Relaxed structures from a DFT study of interstitial H inside the layer in free-standing monolayer 1T-PtS2

They can include metastable forms and reference structures, such as a clean host or a free molecule. Learned potentials proposed many of the starting structures, and made any amorphous part.

A slab (HPt25S50, charge +2, net moment 1 μB), relaxed in r2SCAN+rVV10:
76
Lattice="17.6178 0 0 -8.8089 15.2574 0 0 0 18" pbc="T T F"
S 1.706 1 7.423
S 5.267 1.024 7.356
S 8.82 1.027 7.375
S -0.019 4.063 7.389
S 3.504 4.073 7.37
S 7.047 4.084 7.371
S 10.576 4.075 7.387
S 14.098 4.068 7.404
S -1.761 7.121 7.376
S 1.758 7.133 7.38
S 5.285 7.149 7.388
S 8.804 7.147 7.385
S 12.335 7.124 7.371
S -3.527 10.176 7.398
S 0.01 10.182 7.377
S 3.533 10.208 7.423
S 10.56 10.191 7.395
S -5.311 13.226 7.373
S -1.755 13.234 7.364
S 1.791 13.229 7.408
S 12.394 1.004 7.45
S 15.83 1.007 7.483
S 7.053 10.25 7.461
S 5.302 13.244 7.516
S 8.772 13.226 7.469
Pt 3.513 0.015 8.611
Pt 7.04 0.017 8.602
Pt 10.567 0.013 8.645
Pt 1.758 3.052 8.624
Pt 5.279 3.054 8.615
Pt 8.806 3.059 8.621
Pt -3.526 6.111 8.635
Pt -0.002 6.105 8.625
Pt 3.512 6.116 8.629
Pt 7.048 6.118 8.642
Pt 10.57 6.118 8.624
Pt -1.758 9.162 8.613
Pt 1.764 9.163 8.631
Pt 12.324 9.154 8.617
Pt -3.524 12.218 8.604
Pt 0.003 12.216 8.625
Pt 0.018 0.021 8.651
Pt -1.773 3.069 8.67
Pt 12.328 3.069 8.655
Pt 5.281 9.168 8.66
Pt 8.816 9.166 8.66
Pt 3.517 12.217 8.704
Pt 10.568 12.208 8.662
Pt 14.078 0.025 8.773
Pt 7.051 12.203 8.777
S 5.278 5.087 9.831
S -3.539 14.26 9.843
S 3.526 2.041 9.875
S 7.038 2.046 9.862
S -0.002 2.052 9.916
S 10.554 2.051 9.883
S -1.763 5.113 9.884
S 1.759 5.076 9.866
S 8.809 5.091 9.87
S 12.32 5.107 9.875
S -3.524 8.148 9.868
S -0.004 8.139 9.867
S 3.521 8.135 9.885
S 7.047 8.141 9.893
S 10.57 8.137 9.883
S -5.273 11.193 9.873
S -1.766 11.204 9.852
S 1.737 11.188 9.898
S -7.037 14.245 9.902
S -0.02 14.26 9.859
S 14.078 2.095 9.956
S 5.259 11.155 9.967
S 8.847 11.171 9.953
S 3.46 14.257 9.958
S 6.701 14.056 10.305
H 7.842 14.72 10.644

A slab (HPt25S50, charge +1), relaxed in r2SCAN+rVV10:
76
Lattice="17.6178 0 0 -8.8089 15.2574 0 0 0 18" pbc="T T F"
H 16.666 0.541 7.381
S 15.514 1.206 7.681
S 12.273 1.004 8.019
S 0.028 4.092 8.023
S 14.069 4.112 8.021
S 5.271 13.172 8.022
S 1.768 1.009 8.063
S 5.273 0.992 8.118
S 8.792 0.994 8.103
S 3.531 4.063 8.079
S 7.037 4.054 8.089
S 10.547 4.073 8.066
S -1.765 7.13 8.093
S 1.755 7.125 8.095
S 5.28 7.113 8.084
S 8.808 7.121 8.09
S 12.336 7.131 8.104
S -3.523 10.171 8.126
S -0.01 10.167 8.117
S 3.507 10.16 8.094
S 7.047 10.153 8.079
S 10.578 10.18 8.118
S -5.277 13.208 8.109
S -1.77 13.208 8.125
S 1.742 13.206 8.091
S 8.81 13.207 8.063
Pt -1.762 3.06 9.209
Pt 5.269 15.239 9.207
Pt 5.28 3.043 9.34
Pt 8.802 3.044 9.329
Pt 12.32 3.048 9.273
Pt 1.76 3.052 9.303
Pt 0 6.097 9.322
Pt 3.522 6.097 9.329
Pt 7.043 6.095 9.328
Pt 10.565 6.098 9.33
Pt 14.092 6.098 9.329
Pt 5.281 9.143 9.328
Pt 8.805 9.148 9.34
Pt 3.52 12.194 9.321
Pt 7.037 12.192 9.302
Pt -8.789 15.236 9.326
Pt 1.756 15.247 9.328
Pt -1.765 9.147 9.363
Pt 1.758 9.147 9.351
Pt 12.33 9.148 9.363
Pt -3.526 12.197 9.375
Pt -0.003 12.197 9.362
Pt 10.569 12.204 9.356
Pt -5.293 15.245 9.355
Pt -1.767 15.248 9.362
S -0.033 2.034 10.505
S 14.104 2.018 10.467
S -1.757 5.01 10.528
S 3.583 14.259 10.526
S 7.022 14.254 10.503
S 3.502 2.038 10.582
S 7.046 2.034 10.592
S 10.585 2.035 10.554
S 1.758 5.069 10.562
S 5.283 5.079 10.573
S 8.806 5.077 10.57
S 12.329 5.058 10.555
S -3.526 8.115 10.603
S -0.002 8.113 10.596
S 3.527 8.126 10.583
S 7.042 8.128 10.573
S 10.561 8.123 10.593
S -5.303 11.187 10.614
S -1.762 11.179 10.619
S 1.773 11.188 10.595
S 5.289 11.186 10.561
S 8.786 11.19 10.582
S -3.539 14.242 10.613
S 0.01 14.239 10.602
S -7.099 14.26 10.55

A slab (HPt25S50, charge +1), relaxed in r2SCAN+rVV10:
76
Lattice="17.6178 0 0 -8.8089 15.2574 0 0 0 18" pbc="T T F"
S 1.711 1.001 7.446
S 5.271 1.019 7.384
S 8.819 1.021 7.396
S -0.022 4.07 7.415
S 3.507 4.074 7.384
S 7.047 4.081 7.379
S 10.582 4.072 7.402
S 14.099 4.075 7.436
S -1.766 7.133 7.424
S 1.753 7.137 7.405
S 5.283 7.146 7.395
S 8.807 7.147 7.402
S 12.336 7.135 7.415
S -3.526 10.181 7.424
S -0.002 10.183 7.428
S 3.521 10.203 7.444
S 10.567 10.191 7.436
S -5.306 13.222 7.415
S -1.762 13.226 7.405
S 1.777 13.225 7.444
S 12.392 1.002 7.472
S 15.831 1.007 7.493
S 7.052 10.25 7.47
S 5.296 13.242 7.531
S 8.777 13.226 7.493
Pt 3.516 0.015 8.642
Pt 7.043 0.012 8.636
Pt 1.761 3.057 8.642
Pt 5.283 3.063 8.623
Pt 8.806 3.063 8.635
Pt 3.521 6.112 8.636
Pt 7.045 6.114 8.635
Pt 10.567 6.114 8.646
Pt 0.02 0.024 8.669
Pt 10.566 0.013 8.67
Pt -1.772 3.068 8.695
Pt 12.329 3.066 8.676
Pt -3.528 6.117 8.669
Pt -0.003 6.113 8.658
Pt -5.286 9.163 8.669
Pt -1.765 9.165 8.67
Pt 1.757 9.163 8.669
Pt 5.283 9.163 8.67
Pt 8.809 9.163 8.676
Pt -7.049 12.208 8.695
Pt -3.528 12.218 8.658
Pt -0.006 12.217 8.669
Pt 3.512 12.212 8.726
Pt 14.079 0.022 8.79
Pt 7.047 12.201 8.79
S 0.001 2.053 9.934
S 3.532 2.052 9.888
S 7.039 2.053 9.872
S 10.552 2.055 9.906
S -1.762 5.108 9.918
S 1.769 5.08 9.88
S 5.286 5.089 9.872
S 8.8 5.093 9.881
S 12.316 5.1 9.903
S -3.528 8.147 9.914
S -0.001 8.139 9.908
S 3.527 8.129 9.895
S 7.044 8.13 9.905
S 10.564 8.136 9.903
S -5.278 11.197 9.918
S -1.772 11.207 9.908
S 1.739 11.188 9.933
S -7.041 14.251 9.934
S -3.536 14.269 9.88
S -0.016 14.267 9.895
S 14.08 2.088 9.975
S 5.261 11.149 9.978
S 8.838 11.169 9.975
S 3.465 14.258 9.978
S 6.704 14.054 10.318
H 7.855 14.721 10.621

A slab (HPt25S50, net moment 1 μB), relaxed in r2SCAN+rVV10:
76
Lattice="17.6178 0 0 -8.8089 15.2574 0 0 0 18" pbc="T T F"
S 15.745 1.085 7.625
S 1.945 1.155 7.588
S 3.565 4.08 7.644
S 5.317 7.104 7.64
S 7.06 10.132 7.643
S 8.784 12.998 7.586
S 5.269 0.993 7.744
S 7.086 4.042 7.703
S 0 4.08 7.709
S -1.775 7.129 7.736
S 1.751 7.132 7.681
S 8.853 7.102 7.703
S -0.027 10.19 7.718
S 3.51 10.179 7.68
S 10.586 10.2 7.743
S 1.75 13.234 7.736
S 5.279 13.221 7.708
S 8.818 1.001 7.761
S 12.37 1 7.783
S 10.618 4.044 7.767
S 14.13 4.049 7.784
S 12.354 7.123 7.761
S -3.55 10.196 7.753
S -1.794 13.237 7.753
S -5.349 13.262 7.758
H 16.885 0.429 7.998
Pt 1.801 3.088 8.91
Pt 5.297 3.055 8.934
Pt 3.542 6.116 8.896
Pt 7.067 6.093 8.921
Pt 5.286 9.136 8.896
Pt 8.813 9.145 8.934
Pt 1.754 9.162 8.934
Pt 7.038 12.157 8.908
Pt 3.438 0.037 8.985
Pt 7.023 0.003 9.002
Pt -1.702 3.034 9.013
Pt 8.827 3.041 8.99
Pt 12.368 3.033 9.03
Pt -3.508 6.101 9.006
Pt 0.009 6.117 8.955
Pt 10.591 6.095 8.99
Pt -5.298 9.177 9.002
Pt -1.776 9.171 8.977
Pt -3.568 12.234 8.991
Pt -0.019 12.214 8.977
Pt 3.519 12.196 8.954
Pt 10.498 12.264 8.984
Pt 1.774 15.248 9.005
Pt 5.334 15.217 9.012
S 3.523 2.084 10.194
S 7.039 2.05 10.222
S -1.724 5.078 10.234
S 1.802 5.132 10.176
S 5.292 5.1 10.151
S 8.81 5.087 10.212
S -3.523 8.144 10.238
S 0.005 8.15 10.198
S 3.528 8.137 10.155
S 7.04 8.127 10.151
S 10.555 8.14 10.221
S 5.268 11.135 10.175
S -5.327 11.226 10.248
S -1.787 11.206 10.22
S 1.756 11.182 10.198
S 8.767 11.167 10.193
S -0.003 14.24 10.238
S 3.552 14.215 10.232
S -3.575 14.261 10.248
S 10.586 2.026 10.257
S 14.149 2.005 10.276
S 12.349 5.081 10.257
S -7.07 14.255 10.341
Pt 17.413 0.123 10.4
S 0.172 2.326 10.414
S 6.886 13.95 10.41

A slab (HPt25S50, net moment 1 μB), relaxed in r2SCAN+rVV10:
76
Lattice="17.6178 0 0 -8.8089 15.2574 0 0 0 18" pbc="T T F"
S 1.959 1.099 7.514
S 15.745 1.084 7.49
S 8.839 13.013 7.513
S 5.271 1.006 7.628
S 8.805 1.023 7.608
S 12.333 1.025 7.594
S 0.005 4.047 7.606
S 3.5 4.049 7.631
S 7.031 4.069 7.625
S 10.562 4.075 7.611
S 14.089 4.067 7.592
S -1.759 7.114 7.6
S 1.763 7.111 7.615
S 5.285 7.122 7.618
S 8.802 7.135 7.624
S 12.326 7.122 7.606
S -3.524 10.171 7.611
S 0.005 10.171 7.603
S 3.534 10.178 7.615
S 7.054 10.204 7.631
S 10.574 10.192 7.628
S -5.285 13.224 7.616
S -1.76 13.227 7.611
S 1.77 13.227 7.601
S 5.309 13.233 7.607
H 16.871 0.436 7.906
Pt 10.574 0.005 8.845
Pt -1.756 3.042 8.85
Pt 12.329 3.055 8.845
Pt 14.093 6.101 8.844
Pt -1.757 9.151 8.847
Pt 1.768 9.153 8.85
Pt 0.008 12.206 8.847
Pt 14.109 0.003 8.851
Pt 1.736 2.994 8.868
Pt 5.271 3.042 8.868
Pt 8.802 3.055 8.859
Pt 0.001 6.09 8.85
Pt 3.518 6.092 8.863
Pt 7.042 6.107 8.868
Pt 10.566 6.11 8.859
Pt -5.284 9.16 8.86
Pt 5.293 9.168 8.863
Pt 8.811 9.173 8.867
Pt -7.047 12.224 8.864
Pt -3.519 12.205 8.858
Pt 3.537 12.214 8.85
Pt 7.086 12.259 8.867
Pt -5.301 15.25 8.864
Pt -1.765 15.256 8.861
S 3.508 2.015 10.121
S 7.043 2.033 10.106
S 10.571 2.038 10.094
S 14.091 2.039 10.099
S -1.766 5.069 10.088
S 1.752 5.079 10.114
S 5.279 5.081 10.108
S 8.807 5.089 10.108
S 12.331 5.086 10.093
S -3.515 8.128 10.093
S 0.004 8.13 10.09
S 3.525 8.138 10.102
S 7.05 8.147 10.108
S 10.571 8.144 10.106
S -5.263 11.185 10.122
S -1.75 11.184 10.093
S 1.772 11.193 10.089
S 5.289 11.204 10.114
S 8.82 11.213 10.121
S -3.508 14.226 10.121
S 0.013 14.24 10.093
S 3.539 14.255 10.089
S -0.028 2.22 10.263
S -6.859 14.133 10.294
S 6.878 14.175 10.263
Pt -8.785 15.247 10.51

A slab (HPt25S50, net moment 3 μB), relaxed in r2SCAN+rVV10:
76
Lattice="17.6178 0 0 -8.8089 15.2574 0 0 0 18" pbc="T T F"
S 15.733 1.09 7.445
S 1.876 1.049 7.522
S 12.332 1.024 7.543
S 0.005 4.054 7.547
S 3.523 4.053 7.549
S 14.09 4.068 7.543
S -1.763 7.118 7.544
S 1.761 7.115 7.541
S 5.291 7.118 7.54
S -0.001 10.174 7.542
S 3.529 10.177 7.541
S 7.062 10.182 7.549
S 8.84 13.109 7.521
S 1.764 13.228 7.544
S 5.301 13.228 7.547
S 5.275 1.01 7.569
S 8.808 1.019 7.553
S 7.042 4.064 7.556
S 10.571 4.07 7.554
S 8.812 7.129 7.556
S 12.331 7.122 7.553
S -3.528 10.177 7.559
S 10.573 10.186 7.569
S -5.296 13.231 7.582
S -1.768 13.226 7.559
H 16.855 0.441 7.864
Pt 7.045 0.001 8.805
Pt 10.574 0.002 8.793
Pt 14.105 -0.001 8.8
Pt -1.755 3.045 8.8
Pt 1.759 3.028 8.798
Pt 5.281 3.047 8.803
Pt 8.807 3.053 8.8
Pt 12.332 3.053 8.796
Pt -3.522 6.102 8.793
Pt 0.002 6.098 8.787
Pt 3.524 6.097 8.783
Pt 7.047 6.104 8.794
Pt 10.57 6.106 8.8
Pt -5.286 9.159 8.805
Pt -1.76 9.154 8.791
Pt 1.765 9.154 8.782
Pt 5.292 9.159 8.783
Pt 8.812 9.163 8.803
Pt -7.056 12.232 8.835
Pt -3.525 12.208 8.81
Pt 0.002 12.207 8.791
Pt 3.53 12.209 8.786
Pt 7.068 12.222 8.798
Pt -5.311 15.255 8.834
S 7.047 2.036 10.048
S 10.573 2.036 10.042
S 14.096 2.035 10.049
S -1.759 5.075 10.035
S 1.763 5.088 10.036
S 5.283 5.088 10.036
S 8.807 5.088 10.044
S 12.334 5.086 10.042
S -3.517 8.132 10.04
S 0.005 8.134 10.028
S 3.527 8.136 10.024
S 7.045 8.141 10.036
S 10.571 8.139 10.048
S -1.754 11.186 10.04
S 1.769 11.188 10.027
S 5.285 11.188 10.036
S 0.009 14.239 10.04
S 3.535 14.245 10.034
S 3.514 2.038 10.062
S -5.275 11.181 10.067
S 8.802 11.198 10.062
S -3.511 14.237 10.067
S -0.003 2.22 10.191
S -6.866 14.138 10.236
S 6.886 14.153 10.19
Pt -0.003 0.003 10.555

A slab (HPt25S50, net moment 1 μB), relaxed in r2SCAN+rVV10:
76
Lattice="17.6178 0 0 -8.8089 15.2574 0 0 0 18" pbc="T T F"
S 15.417 1.26 7.469
H 16.622 0.565 7.64
S 12.228 1.034 7.822
S 0.012 4.069 7.827
S 14.019 4.136 7.822
S 5.282 13.197 7.826
S 1.818 0.961 7.932
S 8.781 1.01 7.924
S 3.532 4.052 7.908
S 7.025 4.061 7.927
S 10.513 4.092 7.887
S -1.778 7.125 7.898
S 1.759 7.116 7.892
S 5.281 7.113 7.908
S 8.796 7.128 7.926
S 12.316 7.132 7.924
S -0.007 10.165 7.919
S 3.517 10.161 7.892
S 7.057 10.157 7.908
S 1.74 13.219 7.898
S 8.877 13.188 7.932
S 5.286 0.997 7.953
S -3.523 10.167 7.957
S 10.581 10.166 7.953
S -5.254 13.195 7.984
S -1.766 13.21 7.957
Pt 14.047 0.024 8.996
Pt 15.803 3.065 8.996
Pt 1.749 3.033 9.117
Pt 12.289 3.066 9.086
Pt -0.006 6.086 9.115
Pt 3.515 6.093 9.144
Pt 14.081 6.104 9.145
Pt 1.763 9.144 9.147
Pt 5.281 9.152 9.144
Pt 3.527 12.204 9.115
Pt 7.048 12.212 9.117
Pt 1.745 15.254 9.145
Pt 5.274 3.041 9.179
Pt 8.787 3.051 9.162
Pt 7.033 6.101 9.165
Pt 10.552 6.107 9.162
Pt -1.756 9.139 9.175
Pt 12.337 9.142 9.198
Pt 8.803 9.155 9.179
Pt -7.017 12.182 9.224
Pt -3.504 12.185 9.225
Pt 0.007 12.193 9.175
Pt -8.727 15.2 9.173
Pt -5.258 15.228 9.224
Pt -1.757 15.245 9.198
S -0.078 2.02 10.267
S 14.067 2.04 10.268
S -1.757 5.021 10.336
S 3.573 14.254 10.336
S 7.012 14.3 10.267
S 3.495 2.038 10.418
S 7.043 2.031 10.431
S 10.57 2.038 10.379
S 1.741 5.065 10.363
S 5.268 5.085 10.407
S 8.794 5.084 10.41
S 12.321 5.07 10.379
S -3.509 8.114 10.431
S 0.01 8.103 10.392
S 3.521 8.129 10.389
S 7.03 8.138 10.407
S 10.563 8.128 10.431
S -1.729 11.16 10.445
S 1.787 11.183 10.392
S 5.284 11.202 10.363
S 8.783 11.196 10.417
S 0.019 14.224 10.431
S -5.26 11.153 10.474
S -6.922 14.158 10.531
S -3.488 14.221 10.474

A slab (HPt25S50, net moment 3 μB), relaxed in HSE06:
76
Lattice="17.6268 0 0 -8.8134 15.2653 0 0 0 18" pbc="T T F"
S 15.715 1.105 7.436
S 1.879 1.042 7.534
S 5.293 7.121 7.545
S 3.529 10.183 7.55
S 8.85 13.119 7.533
S 5.275 1.006 7.583
S 8.811 1.017 7.564
S 12.335 1.022 7.552
S 3.522 4.05 7.558
S 0.004 4.056 7.558
S 7.045 4.064 7.563
S 10.573 4.073 7.561
S 14.096 4.072 7.552
S -1.765 7.122 7.557
S 1.76 7.118 7.55
S 8.817 7.132 7.562
S 12.338 7.127 7.564
S -3.528 10.182 7.575
S -0.002 10.178 7.557
S 7.067 10.191 7.556
S 10.58 10.194 7.581
S -5.295 13.235 7.601
S -1.768 13.23 7.575
S 1.763 13.233 7.557
S 5.303 13.235 7.556
H 16.843 0.458 7.822
Pt 10.578 0.001 8.784
Pt 14.104 0.003 8.784
Pt 1.761 3.029 8.791
Pt 5.284 3.047 8.792
Pt 15.864 3.05 8.785
Pt 8.81 3.053 8.787
Pt 12.335 3.056 8.782
Pt -3.525 6.105 8.785
Pt 0.002 6.099 8.777
Pt 3.525 6.099 8.77
Pt 7.05 6.107 8.779
Pt 10.575 6.109 8.787
Pt -5.288 9.163 8.798
Pt -1.76 9.157 8.786
Pt 1.767 9.157 8.772
Pt 5.295 9.163 8.769
Pt 8.816 9.166 8.791
Pt -7.056 12.229 8.829
Pt -3.525 12.212 8.809
Pt 0.003 12.211 8.786
Pt 3.533 12.214 8.776
Pt 7.071 12.226 8.788
Pt -5.304 15.262 8.831
Pt -1.765 15.264 8.798
S 3.518 2.04 10.031
S 7.051 2.038 10.017
S 10.576 2.037 10.009
S 14.097 2.038 10.014
S -1.76 5.076 10.005
S 1.766 5.09 10.004
S 5.286 5.091 10.001
S 8.81 5.091 10.009
S 12.337 5.088 10.009
S -3.519 8.135 10.013
S 0.008 8.135 9.999
S 3.532 8.139 9.989
S 7.048 8.143 10
S 10.574 8.141 10.017
S -5.276 11.184 10.043
S -1.752 11.189 10.016
S 1.773 11.192 9.999
S 5.289 11.192 10.002
S 8.806 11.199 10.03
S -3.51 14.242 10.044
S 0.01 14.246 10.013
S 3.538 14.252 10.004
S -0.008 2.229 10.159
S -6.865 14.141 10.211
S 6.88 14.158 10.158
Pt 17.622 0.003 10.564

A slab (HPt25S50, net moment 1 μB), relaxed in HSE06:
76
Lattice="17.6268 0 0 -8.8134 15.2653 0 0 0 18" pbc="T T F"
S 1.948 1.085 7.506
S 15.718 1.103 7.456
S 8.848 13.037 7.506
S 5.275 1.005 7.608
S 8.808 1.021 7.59
S 12.332 1.024 7.575
S 3.501 4.048 7.606
S 0 4.051 7.59
S 7.035 4.07 7.598
S 10.566 4.077 7.587
S 14.093 4.074 7.575
S -1.763 7.119 7.587
S 1.759 7.116 7.595
S 5.285 7.126 7.592
S 8.807 7.139 7.598
S 12.334 7.128 7.59
S -3.526 10.177 7.6
S 0.002 10.176 7.591
S 3.531 10.185 7.595
S 7.059 10.21 7.606
S 10.581 10.195 7.608
S -5.284 13.228 7.608
S -1.762 13.231 7.6
S 1.767 13.233 7.587
S 5.306 13.24 7.59
H 16.847 0.451 7.833
Pt 10.575 0.004 8.81
Pt 14.102 0.008 8.811
Pt 1.744 3.006 8.828
Pt 5.276 3.045 8.824
Pt 15.858 3.049 8.812
Pt 8.805 3.057 8.815
Pt 12.329 3.059 8.805
Pt -0.001 6.094 8.813
Pt 3.518 6.096 8.817
Pt 7.044 6.11 8.819
Pt 10.569 6.113 8.815
Pt 14.098 6.106 8.81
Pt -5.287 9.163 8.825
Pt -1.759 9.155 8.815
Pt 1.767 9.157 8.812
Pt 5.294 9.171 8.817
Pt 8.814 9.175 8.824
Pt -7.048 12.219 8.834
Pt -3.52 12.21 8.829
Pt 0.006 12.212 8.815
Pt 3.535 12.22 8.813
Pt 7.083 12.252 8.828
Pt -5.292 15.26 8.834
Pt -1.765 15.263 8.825
S 7.046 2.037 10.045
S 10.572 2.041 10.033
S 14.088 2.043 10.039
S -1.768 5.073 10.034
S 5.282 5.085 10.041
S 8.808 5.092 10.041
S 12.332 5.09 10.033
S -3.52 8.133 10.04
S 0.005 8.133 10.034
S 3.529 8.14 10.037
S 7.051 8.149 10.041
S 10.573 8.145 10.045
S -1.75 11.188 10.044
S 1.773 11.196 10.034
S 0.011 14.248 10.04
S 3.537 14.261 10.034
S 3.513 2.022 10.056
S 1.755 5.083 10.051
S -5.266 11.187 10.07
S 5.289 11.205 10.051
S 8.82 11.212 10.056
S -3.507 14.233 10.07
S -0.03 2.226 10.195
S -6.868 14.143 10.228
S 6.871 14.179 10.194
Pt -8.793 15.254 10.544

A slab (HPt25S50, charge -1), relaxed in r2SCAN+rVV10:
76
Lattice="17.6178 0 0 -8.8089 15.2574 0 0 0 18" pbc="T T F"
S 15.356 1.307 7.428
S 12.225 1.057 7.768
S 0.003 4.069 7.771
S 10.507 4.107 7.836
S 14.007 4.144 7.768
S -1.782 7.131 7.837
S 1.766 7.12 7.822
S -0.001 10.174 7.848
S 3.527 10.17 7.822
S 1.744 13.237 7.837
S 5.288 13.222 7.771
H 16.665 0.551 7.919
S 1.846 0.949 7.893
S 5.299 1.012 7.895
S 8.786 1.032 7.863
S 3.537 4.057 7.854
S 7.027 4.075 7.877
S 5.286 7.121 7.853
S 8.794 7.136 7.877
S 12.309 7.135 7.863
S -3.52 10.173 7.902
S 7.065 10.167 7.854
S 10.583 10.164 7.895
S -1.761 13.221 7.902
S 8.911 13.186 7.893
S -5.247 13.202 7.954
Pt 14.033 0.048 8.943
Pt 15.785 3.082 8.943
Pt 12.284 3.081 9.035
Pt -0.004 6.092 9.049
Pt 3.532 12.217 9.049
Pt 10.552 0.008 9.091
Pt 1.747 3.03 9.056
Pt 5.275 3.049 9.129
Pt 8.786 3.063 9.112
Pt 3.516 6.099 9.085
Pt 7.033 6.112 9.116
Pt 10.55 6.119 9.112
Pt 14.079 6.117 9.091
Pt -5.273 9.146 9.143
Pt -1.749 9.147 9.112
Pt 1.769 9.152 9.076
Pt 5.286 9.165 9.085
Pt 8.807 9.167 9.128
Pt 0.014 12.201 9.112
Pt 7.059 12.231 9.056
Pt -8.706 15.199 9.097
Pt -1.747 15.253 9.143
Pt -7.003 12.182 9.183
Pt -3.494 12.19 9.177
Pt -5.242 15.233 9.183
S -0.09 2.014 10.181
S 14.057 2.057 10.218
S 7.021 14.33 10.181
S 10.566 2.044 10.328
S -1.752 5.053 10.29
S 1.738 5.073 10.299
S 12.322 5.087 10.328
S 0.019 8.113 10.323
S 3.521 8.14 10.325
S 1.793 11.186 10.323
S 5.285 11.218 10.299
S 3.558 14.25 10.29
S 3.497 2.046 10.363
S 7.044 2.036 10.379
S 5.264 5.097 10.357
S 8.792 5.097 10.365
S -3.497 8.135 10.381
S 10.569 8.141 10.379
S 7.028 8.152 10.357
S -5.238 11.147 10.429
S -1.714 11.162 10.386
S 8.787 11.208 10.363
S -3.463 14.222 10.429
S 0.016 14.22 10.381
S -6.81 14.105 10.572

A slab (HPt25S50, charge -1), relaxed in HSE06:
76
Lattice="17.6268 0 0 -8.8134 15.2653 0 0 0 18" pbc="T T F"
S 15.363 1.308 7.438
S 12.229 1.056 7.777
S 0.002 4.07 7.781
S 10.511 4.109 7.844
S 14.014 4.147 7.777
S -1.783 7.133 7.842
S 1.767 7.122 7.827
S 3.529 10.174 7.827
S 1.744 13.243 7.842
S 5.29 13.229 7.78
H 16.653 0.559 7.919
S 1.848 0.947 7.91
S 5.304 1.015 7.902
S 8.791 1.033 7.87
S 3.54 4.058 7.863
S 7.03 4.077 7.885
S 5.289 7.123 7.86
S 8.798 7.139 7.885
S 12.315 7.136 7.87
S -3.523 10.178 7.908
S -0.002 10.178 7.852
S 7.069 10.171 7.862
S 10.586 10.165 7.901
S -1.763 13.228 7.908
S 8.918 13.192 7.91
S -5.251 13.209 7.968
Pt 14.036 0.049 8.931
Pt 15.79 3.086 8.931
Pt 1.747 3.031 9.046
Pt 12.289 3.082 9.022
Pt -0.005 6.095 9.035
Pt 3.533 12.222 9.034
Pt 7.063 12.237 9.045
Pt 10.557 0.007 9.077
Pt 5.277 3.05 9.117
Pt 8.79 3.064 9.1
Pt 3.517 6.102 9.071
Pt 7.036 6.115 9.104
Pt 10.555 6.121 9.1
Pt 14.086 6.12 9.077
Pt -5.277 9.151 9.129
Pt -1.75 9.151 9.096
Pt 1.77 9.156 9.059
Pt 5.288 9.169 9.071
Pt 8.811 9.171 9.117
Pt 0.014 12.206 9.096
Pt -8.714 15.209 9.092
Pt -1.749 15.26 9.129
Pt -7.002 12.186 9.177
Pt -3.495 12.195 9.165
Pt -5.24 15.237 9.178
S -0.093 2.022 10.15
S 7.017 14.335 10.149
S 14.063 2.058 10.184
S 3.499 2.047 10.332
S 7.048 2.036 10.346
S 10.571 2.045 10.294
S -1.754 5.06 10.257
S 1.738 5.079 10.265
S 5.266 5.1 10.324
S 8.796 5.099 10.332
S 12.328 5.089 10.295
S -3.499 8.137 10.343
S 0.019 8.118 10.287
S 3.521 8.144 10.289
S 10.574 8.144 10.345
S 7.03 8.156 10.324
S 1.793 11.19 10.287
S 5.285 11.222 10.265
S 8.791 11.212 10.332
S 0.017 14.228 10.343
S 3.555 14.254 10.257
S -5.237 11.148 10.397
S -1.713 11.166 10.351
S -3.46 14.228 10.397
S -6.782 14.093 10.562

A slab (HPt25S50, charge -2, net moment 1 μB), relaxed in r2SCAN+rVV10:
76
Lattice="17.6178 0 0 -8.8089 15.2574 0 0 0 18" pbc="T T F"
S 15.356 1.31 7.418
S 12.217 1.056 7.772
S 0.001 4.067 7.765
S 10.504 4.108 7.842
S 14.005 4.151 7.772
S -1.764 7.142 7.811
S 1.767 7.123 7.806
S 5.253 7.135 7.814
S 0.002 10.176 7.834
S 3.521 10.171 7.805
S 7.069 10.165 7.849
S 1.74 13.205 7.804
S 5.288 13.224 7.762
H 16.664 0.553 7.916
S 1.849 0.947 7.892
S 5.297 1.012 7.898
S 8.781 1.038 7.866
S 3.54 4.054 7.85
S 7.029 4.075 7.885
S 8.792 7.136 7.889
S 12.306 7.136 7.87
S -3.525 10.174 7.903
S 10.584 10.167 7.898
S -1.764 13.224 7.902
S 8.915 13.185 7.891
S -5.247 13.203 7.959
Pt 14.032 0.049 8.937
Pt 15.783 3.084 8.939
Pt 12.281 3.081 9.036
Pt -0.012 6.091 9.039
Pt 3.527 12.226 9.037
Pt 7.056 12.23 9.049
Pt 10.552 0.001 9.089
Pt 1.746 3.033 9.051
Pt 5.274 3.051 9.131
Pt 8.787 3.064 9.118
Pt -3.53 6.124 9.092
Pt 3.521 6.098 9.074
Pt 7.02 6.122 9.119
Pt 10.548 6.117 9.119
Pt -5.273 9.146 9.148
Pt -1.753 9.142 9.106
Pt 1.769 9.151 9.062
Pt 5.292 9.157 9.073
Pt 8.805 9.168 9.132
Pt 0.016 12.205 9.104
Pt -8.707 15.2 9.092
Pt -1.747 15.254 9.146
Pt -7.003 12.183 9.188
Pt -3.493 12.19 9.18
Pt -5.241 15.234 9.188
S -0.091 2.014 10.176
S 14.056 2.058 10.214
S 7.019 14.331 10.174
S 10.565 2.081 10.349
S -1.75 5.047 10.294
S 1.736 5.076 10.293
S 12.301 5.074 10.342
S 0.017 8.111 10.308
S 3.525 8.139 10.306
S 1.795 11.19 10.307
S 5.28 11.219 10.29
S 3.566 14.25 10.29
S 3.492 2.048 10.365
S 7.045 2.037 10.382
S 5.257 5.098 10.357
S 8.827 5.074 10.39
S -3.5 8.133 10.386
S 10.569 8.14 10.385
S 7.029 8.158 10.362
S -5.238 11.147 10.435
S -1.71 11.162 10.385
S 8.782 11.213 10.364
S -3.462 14.223 10.435
S 0.019 14.22 10.378
S -6.809 14.105 10.582
